DFT results

HSE06 run on gamma-GaSe (space group R3m), V substituting for Ga (site 2 of 2), 25% V finished: computed gap between filled and empty levels = 0.057 eV, net spin moment of the cell = 2 μB, largest spin moment on one atom = 2.140 μB
r²SCAN run on RbCrS2O8 (space group No. 147), P incorporated on the O sublattice (P_O) (4-fold site), 1 of 24 replaced (remark: doubtful: the cell's symmetry or starting geometry may have kept it from a lower structure) finished: computed gap between filled and empty levels = 0.000 eV
HSE06 run on Cd4Hg3Te7 (space group No. 44), neutral Cd interstitial (Cd_i), 28-atom supercell finished: computed gap between filled and empty levels = 0.000 eV
HSE06 run on LiMgFeO3 (space group No. 5), Sn incorporated on the Fe sublattice (Sn_Fe), 1 of 8 replaced (remark: doubtful: the k-mesh, or the interpolation on it, may be too coarse) finished: computed gap between filled and empty levels = 0.068 eV
HSE06 run on In4Al3Sb7 (space group Cm), neutral In vacancy (site 1 of 4), 42-atom cell finished: computed gap between filled and empty levels = 0.000 eV, largest spin moment on one atom = 0.089 μB
r²SCAN-L run on Ca3Cu2Zn2P4 (space group P-3m1) finished: computed gap between filled and empty levels = 0.173 eV
HSE06 run on Sn2Ge3Se4Te (space group No. 8), neutral antisite Se on the Sn sublattice (Se_Sn) (next to 4 Se and 2 Te), 30-atom supercell finished: computed gap between filled and empty levels = 0.136 eV
M08-SO run on keatite (SiO2) (space group P43212), Pd substituting for Si (site 1 of 2), 1 in 12 finished: computed gap between filled and empty levels = 5.458 eV, net spin moment of the cell = 2 μB, largest spin moment on one atom = 0.821 μB
HISS run on Hf2MoO6 (space group No. 2), vanadium incorporated on the Mo sublattice, 1 of 4 replaced finished: computed gap between filled and empty levels = 1.948 eV, net spin moment of the cell = 7 μB, largest spin moment on one atom = 1.919 μB
rev-vdW-DF2 run on InSiTe3 (space group No. 162), Li incorporated on the Te sublattice (Li_Te), 1 of 18 replaced finished: computed gap between filled and empty levels = 0.000 eV
LDA run on Ba2RuInO6 (space group No. 225), Sn incorporated on the In sublattice (Sn_In), 1 of 4 replaced (remark: not the ground state) finished: computed gap between filled and empty levels = 0.000 eV
vdW-DF-C09 run on Si7Ge2Sn5 (space group No. 1), neutral Sn-site vacancy (V_Sn) (site 1 of 5), 42-atom supercell finished: computed gap between filled and empty levels = 0.000 eV
HSE06 run on MgHg5SeTe5 (space group No. 8), Tl incorporated on the Hg sublattice (Tl_Hg) (site 4 of 5), 20% Tl doping finished: computed gap between filled and empty levels = 0.000 eV
PBEsol run on Cd4Zn4SeO7 (space group No. 8), mid pair finished: computed gap between filled and empty levels = 0.015 eV
PBEsol run on In3GaP4 (space group Pm), Fe substituting for Ga, 1 in 4 (remark: doubtful: the moment doesn't fit the electron count, so bands are partly filled on this k-mesh) finished: computed gap between filled and empty levels = 0.000 eV
mBEEF run on W2Fe3Al2 (space group R3m), Co substituting for Fe (site 3 of 3), 1 in 12 (remark: doubtful: the moment doesn't fit the electron count, so bands are partly filled on this k-mesh) finished: computed gap between filled and empty levels = 0.000 eV